{"formula": "O3TaTi2", "sg": "P-6, #174", "xc": "DFT (r2SCAN)", "net magnetic moment μ [μB/atom]": 0.00}
{"formula": "Au3Pd2", "sg": "Cmcm, #63", "case": "spin-orbit: if heavy", "xc": "the Boltzmann equation for a metal (r²SCAN, scaled by Ziman's formula, with PBEsol's spin-orbit correction)", "phonon-limited electrical resistivity at 77 K from the Ziman formula [micro-ohm cm]": 0.64}
{"formula": "Au4Pd4Sb", "sg": "I4/mmm, #139", "xc": "DFT (PBEsol)", "shear modulus [GPa]": 38, "modulus of elasticity in tension [GPa]": 106}
{"formula": "silicon disulfide (SiS2)", "sg": "Ibam, #72", "xc": "evGW0 from r²SCAN", "minimum direct band gap (evGW0) [eV]": 6.49}
{"formula": "germanium arsenide (GeAs)", "sg": "Pbam, #55", "case": "temperature: 300", "xc": "Boltzmann equation in r²SCAN", "lattice thermal conductivity (κxx + κyy + κzz)/3 at 300 K (r2SCAN, BTE) [W/(m·K)]": 15.95, "lattice thermal conductivity along the least conductive direction at 300 K (r2SCAN) [W/(m·K)]": 4.98, "r2SCAN anisotropy ratio (max/min) of the lattice thermal conductivity κL at 300 K": 7.1, "mean phonon Γ/ω (r2SCAN, 300 K) [%]": 0.4, "wave-like tunneling fraction of the lattice thermal conductivity at 300 K from the Boltzmann transport equation with r2SCAN [%]": 0.36}
{"formula": "IrNaO2", "sg": "R-3m, #166", "case": "temperature: 300", "xc": "Boltzmann equation in the hybrid HSE06", "mean phonon thermal conductivity at 300 K from Boltzmann transport with the HSE06 hybrid functional [W/(m·K)]": 40.60, "lowest principal lattice thermal conductivity κ_lat at T = 300 K with the HSE06 hybrid functional [W/(m·K)]": 5.85, "lattice thermal conductivity anisotropy κ_max/κ_min at 300 K (HSE06)": 9.9, "average frequency-normalised phonon broadening at 300 K at the HSE06 level [%]": 0.9, "coherence (tunnelling) conductivity normalised to total κL at 300 K (HSE06 + BTE) [%]": 0.26}
{"formula": "Ni2Be2P", "sg": "I4mm", "case": "(110) surface, no spin", "xc": "DFT (r2SCAN)", "work function φ [eV]": 4.94}
{"formula": "AlLi2S4Y", "sg": "I-42m, #121", "xc": "DFT (r2SCAN)", "net magnetic moment μ [μB/atom]": 0.00}
{"formula": "FO7Zr4", "sg": "Imm2, #44", "xc": "DFT (r2SCAN)", "crystal density [g/cm³]": 5.19, "energy relative to competing phases [meV atom⁻¹]": 112, "cohesive energy (E_coh) [eV per atom]": 7.22}
{"formula": "HfO6Pb2Sn", "sg": "R3, #146", "xc": "r²SCAN+rVV10", "shear modulus [GPa]": 28, "modulus of elasticity in tension [GPa]": 70}
{"formula": "aluminum orthoborate (AlBO3)", "sg": "P-62c, #190", "xc": "DFT (r2SCAN)", "net magnetic moment μ [μB/atom]": 0.00}
{"formula": "MoOs3B4", "sg": "P-6m2", "xc": "DFT (r2SCAN)", "net magnetic moment μ [μB/atom]": 0.00}
{"formula": "Tl4Ge8S3", "sg": "R-3m", "xc": "hybrid DFT (HSE06)", "computed Eg [eV]": 0.62}
{"formula": "NaFe3(SO4)2(OH)6", "sg": "C2", "xc": "PBEsol+U", "max. k_t² [%]": 0.4, "maximum longitudinal piezoelectric strain coefficient [pC/N]": 2.7, "maximum longitudinal piezoelectric constant e33 [C/m2]": 0.23, "highest e31,f of a substrate-clamped film [C/m2]": 0.25, "maximum longitudinal piezoelectric voltage coefficient [mV m/N]": 25.9, "(e31,f²/ε)_max [GPa]": 0.5}
{"formula": "Al3C3Hf", "sg": "P6_3/mmc, #194", "xc": "DFT (r2SCAN)", "photon-energy span of the optically clear window above the lowest-lying plasmon mode [eV]": 0.44, "width of the photon-energy range with indefinite permittivity [eV]": 1.37, "C* value in CIELAB colour space": 14, "L*": 53, "color coordinate a*": -3, "yellowness (b*)": -14}
{"formula": "B4HLi2Mg", "sg": "R-3m, #166", "xc": "DFT (r2SCAN)", "shear modulus [GPa]": 68, "modulus of elasticity in tension [GPa]": 164}
{"formula": "Al3CZr5", "sg": "P6_3/mcm, #193", "xc": "DFT (r2SCAN)", "mean atomic volume [Å³ per atom]": 18.7}
{"formula": "BiTeI", "sg": "F-43m", "xc": "r²SCAN+rVV10", "crystal density [g/cm³]": 6.43, "energy relative to competing phases [meV atom⁻¹]": 19, "cohesive energy (E_coh) [eV per atom]": 2.56, "measured": "BiTeI (P3m1): density = 6.91 g/cm³ (experimental density)"}
{"formula": "Hf3Si", "sg": "I-4", "xc": "DFT (r2SCAN)", "bulk modulus K [GPa]": 130}
{"formula": "Be3SiV2", "sg": "P6_3/mmc, #194", "xc": "DFT (r2SCAN)", "phonon-limited resistivity at 300 K along the most conductive direction (r2SCAN) [micro-ohm cm]": 10.08, "maximum-to-minimum directional resistivity ratio from the r²SCAN functional": 1.92, "phonon-limited resistivity at 77 K from the Ziman formula (r2SCAN) [micro-ohm cm]": 0.62, "relative temperature coefficient of the electron-phonon resistivity, d(ln ρ)/dT, at 300 K [% per K]": 0.467, "Drude mean free time of electrons at 300 K from the r2SCAN functional [fs]": 31.3, "ħω_p (r²SCAN) [eV]": 3.25}
{"formula": "La2NiTc3", "sg": "R-3m, #166", "xc": "DFT (r2SCAN)", "mean atomic volume [Å³ per atom]": 18.9}
{"formula": "lanthanum dibromide (LaBr2)", "sg": "I4/mmm, #139", "xc": "rev-vdW-DF2", "heat of formation [eV per atom]": -1.86}
{"formula": "Fe3Ni", "sg": "Fm-3m", "xc": "DFT (r2SCAN)", "heat of formation [eV per atom]": -0.04}
{"formula": "SrMg30NiO32", "sg": "P4/mmm", "xc": "r²SCAN+U", "bulk modulus K [GPa]": 162}
{"formula": "Ga5HKN5(10-11)", "sg": "P3m1, #156", "xc": "DFT (r2SCAN)", "remark": "may be polar", "surface energy [J/m²]": 1.72}
{"formula": "Au3GdO6", "sg": "R-3, #148", "xc": "HSE06, on the structure from r²SCAN, of the electrons alone, at long wavelengths", "HSE06 birefringence": 0.367, "refractive index from the HSE06 hybrid functional": 2.385}
{"formula": "palladium disulfide (PdS2)", "sg": "R-3m, #166", "xc": "HSE06+D3, of the electrons alone, at long wavelengths", "refractive index anisotropy (Δn)": 1.385, "index of refraction (n)": 3.854}
{"formula": "O4Pb3Th5(104)", "sg": "P4/mmm, #123", "xc": "DFT (r2SCAN)", "surface energy [J/m²]": 0.85}
{"formula": "Cd3CsRbTe4(010)", "sg": "Ima2, #46", "xc": "r²SCAN+rVV10", "surface energy [J/m²]": 0.35}
{"formula": "AgAsCa2Ni2O12V2", "sg": "P2_1/c, #14", "xc": "r²SCAN+U", "computed minimum direct band gap [eV]": 2.59}
{"formula": "Ir2Si3(10-11)", "sg": "P6_3/mmc, #194", "xc": "DFT (r2SCAN)", "surface energy [J/m²]": 1.60}
{"formula": "SrMo2O7", "sg": "C2/c", "case": "(110) surface", "xc": "DFT (r2SCAN)", "ionization potential (IP) [eV]": 8.04}